Calculated properties

One impact of a neutral 50 eV Ar atom on initially bare TiN(100), after adding 8.4 Cl per nm² (incident along the normal, aimed at a point 0.1 Å from the highest atom, which is Cl, on a line that passes 0.10 Å from Cl 2.2 Å above the top and 0.10 Å from Ti at the top, slab at 0 K, depths below the host's highest atom, negative above it) was studied in r²SCAN molecular dynamics (remark: one trajectory, not a mean), where its E<sub>kin</sub>,slab(t = 0.8 fs) equals 0.00 eV, its E<sub>kin</sub>,slab(t = 5 fs) equals 0.00 eV, its E<sub>kin</sub>,slab(t = 9.2 fs) equals 0.01 eV, its E<sub>kin</sub>,slab(t = 13.5 fs) equals 0.38 eV, its E<sub>kin</sub>,slab(t = 18.7 fs) equals 9.86 eV and its E<sub>kin</sub>,slab(t = 20 fs) equals 16.81 eV.

Within r²SCAN molecular dynamics, one impact of a neutral 25 eV Br atom on monoclinic HfO<sub>2</sub>(-111) after fluorination to a coverage of 18.3 F/nm² (normally incident, aimed 1.14 Å from F at height 1.0 Å and 1.30 Å from Hf at depth 0.5 Å, substrate temperature 0 K, depths relative to the highest substrate atom, negative above it) (remark: one trajectory, not a mean) is found to have an E<sub>kin</sub>,slab(t = 323.3 fs) of 7.86 eV and an E<sub>kin</sub>,slab(t = 365.3 fs) of 8.29 eV.

One impact of a neutral 25 eV Ar atom on Si(111):H (one H per top Si atom) after exchange of 7.8 H per nm² for Br (at normal incidence onto a 0 K slab, aimed 0.1 Å from the highest Si, flight line 0.10 Å from Br (2.2 Å above the top) and 0.10 Å from Si (at the top), depth below the top host atom, heights above it negative) was studied in r²SCAN molecular dynamics (remark: one trajectory, not a mean), where its E<sub>kin</sub>,slab(t = 1.2 fs) equals 0.00 eV, its E<sub>kin</sub>,slab(t = 7.1 fs) equals 0.00 eV, its E<sub>kin</sub>,slab(t = 13 fs) equals 0.00 eV, its E<sub>kin</sub>,slab(t = 19.2 fs) equals 0.14 eV, its E<sub>kin</sub>,slab(t = 26.8 fs) equals 5.69 eV and its E<sub>kin</sub>,slab(t = 33.9 fs) equals 15.67 eV.

One impact of a neutral 50 eV Ar atom on unterminated α-Al<sub>2</sub>O<sub>3</sub>(0001) (incident along the normal, aimed at a point 0.1 Å from the highest Al atom, on a line that passes 0.10 Å from Al at the top and 1.61 Å from O 0.1 Å below the top, slab at 0 K, depths below the host's highest atom, negative above it) was studied in r²SCAN molecular dynamics (remark: one trajectory, not a mean), where its E<sub>kin</sub>,slab(t = 52.3 fs) equals 21.84 eV, its E<sub>kin</sub>,slab(t = 75.3 fs) equals 13.61 eV, its E<sub>kin</sub>,slab(t = 94.5 fs) equals 13.68 eV, its E<sub>kin</sub>,slab(t = 112.3 fs) equals 10.00 eV, its E<sub>kin</sub>,slab(t = 129.6 fs) equals 11.49 eV and its E<sub>kin</sub>,slab(t = 171.8 fs) equals 8.68 eV.

One impact of a neutral 75 eV Ar atom on pristine ruthenium (0001) surface (projectile launched perpendicular to the surface, aimed to miss top-layer ruthenium by 0.77 Å and ruthenium 2.0 Å deep by 1.30 Å, 0 K substrate, depths taken from the highest host atom, negative above it) was studied in r²SCAN molecular dynamics (remark: one trajectory, not a mean), where its E<sub>kin</sub>,slab(t = 19.6 fs) equals 15.30 eV, its E<sub>kin</sub>,slab(t = 25 fs) equals 26.81 eV, its E<sub>kin</sub>,slab(t = 42.8 fs) equals 41.14 eV, its E<sub>kin</sub>,slab(t = 59.3 fs) equals 31.52 eV, its E<sub>kin</sub>,slab(t = 74.7 fs) equals 32.58 eV and its E<sub>kin</sub>,slab(t = 89.9 fs) equals 19.96 eV.

Within r²SCAN molecular dynamics, one impact of a neutral 50 eV Ar atom on β-phase Si<sub>3</sub>N<sub>4</sub>(0001) functionalized with 6.0 OH nm⁻² and 6.0 NH nm⁻² (normal impact, aimed 0.1 Å from the top Si atom, perpendicular distances of the path 0.96 Å to O 1.2 Å above the top and 1.84 Å to H 1.1 Å above the top, slab temperature 0 K, depth zero at the host's highest atom, positive into the slab, negative above) (remark: one trajectory, not a mean) is found to have an E<sub>kin</sub>,slab(t = 39.1 fs) of 21.40 eV, an E<sub>kin</sub>,slab(t = 73.5 fs) of 16.06 eV, an E<sub>kin</sub>,slab(t = 89.3 fs) of 17.74 eV, an E<sub>kin</sub>,slab(t = 104.4 fs) of 18.09 eV, an E<sub>kin</sub>,slab(t = 134.1 fs) of 17.15 eV and an E<sub>kin</sub>,slab(t = 174.9 fs) of 11.50 eV.

One impact of a neutral 50 eV Ar atom on bare MgO(100) surface (incident along the normal, aimed at a point 0.1 Å from the middle of the widest gap between the top atoms, on a line that passes 1.40 Å from O at the top and 1.45 Å from Mg at the top, slab at 0 K, depths below the host's highest atom, negative above it) was studied in r²SCAN molecular dynamics (remark: the total energy wasn't well conserved; one trajectory, not a mean), where its E<sub>kin</sub>,slab(t = 22.9 fs) equals 7.27 eV, its E<sub>kin</sub>,slab(t = 30 fs) equals 21.73 eV, its E<sub>kin</sub>,slab(t = 109.2 fs) equals 15.54 eV, its E<sub>kin</sub>,slab(t = 213.6 fs) equals 11.25 eV, its E<sub>kin</sub>,slab(t = 360.5 fs) equals 12.72 eV and its E<sub>kin</sub>,slab(t = 486.5 fs) equals 10.13 eV.